Computed values

According to RPBE//r2SCAN+rVV10, the reaction HF(g) → HF(surface, split or whole) on restructured clean m-HfO2(001) after adsorption of 17.1 HF molecules per nm² (1.05 nm² cell) (remark: not checked against measurements; a rebuilt layer, which a real surface needn't reach) has a ΔE_r averaged over coverage from 0 to this value of -0.96 eV and a mean differential reaction energy over the coverage step from 11.4 per nm² to this coverage of -0.85 eV.
At the r2SCAN+rVV10 level, the reaction HCl(g) → Cl(surface) + 1/2 H2(g) on Cl-adsorbed monolayer MoS2 at a coverage of 2.9 Cl nm⁻² (1.40 nm² cell) (remark: not checked against measurements; a rebuilt layer, which a real surface needn't reach; this coverage is unstable against its neighbours, or a lower structure was missed) shows a ΔE_r averaged over coverage from 0 to this value of 1.40 eV.
At the r2SCAN+rVV10 level, the reaction HF(g) → F(surface) + 1/2 H2(g) on F-covered InP(110) at a coverage of 8.2 F atoms/nm², starting from the clean surface (1.47 nm² cell) (remark: this method missed its lab check on metals; a rebuilt layer, which a real surface needn't reach) shows a ΔE_r averaged over coverage from 0 to this value of -0.70 eV.
According to r2SCAN+rVV10, the reaction O(surface) + F2(g) → 2 F(surface) + 1/2 O2(g) on rearranged form of fluorinated β-Ga2O3(010), with terminal F and bridging F, after replacing 2.2 O per nm² by 2 F each (1.37 nm² cell) (remark: not checked against measurements; a rebuilt layer, which a real surface needn't reach) has a ΔE_r averaged over coverage from 0 to this value of -4.16 eV.
According to r2SCAN+rVV10, the reaction HF(g) → F(surface) + 1/2 H2(g) on clean Al(100) surface after uptake of 0.8 F atoms/nm² (1.27 nm² cell) (remark: this method missed its lab check) has a ΔE_r averaged over coverage from 0 to this value of -1.57 eV.
At the r2SCAN+rVV10 level, the reaction H2O(g) → O(surface) + H2(g) on clean Ru(10-10) surface after uptake of 26.2 O atoms/nm² (0.92 nm² cell) (remark: this method missed its lab check; a rebuilt layer, which a real surface needn't reach; r2SCAN+rVV10's magnetism here may be an artefact) shows a ΔE_r averaged over coverage from 0 to this value of 0.60 eV.
According to rev-vdW-DF2//r2SCAN+rVV10, the reaction O(surface) + Cl2(g) → 2 Cl(surface) + 1/2 O2(g) on initially bare anatase TiO2(101), after replacing 2.6 O per nm² by 2 Cl each (1.16 nm² cell) (remark: not checked against measurements) has a ΔE_r averaged over coverage from 0 to this value of -0.20 eV.
According to rev-vdW-DF2//r2SCAN+rVV10, the reaction HCl(g) → Cl(surface) + 1/2 H2(g) on silicon (111) surface, fully chlorine-terminated with one Cl per top Si atom, after adsorbing 1.7 Cl per nm² (1.15 nm² cell) (remark: r2SCAN+rVV10 missed its lab check on metals; a rebuilt layer, which a real surface needn't reach) has a ΔE_r averaged over coverage from 0 to this value of 0.45 eV.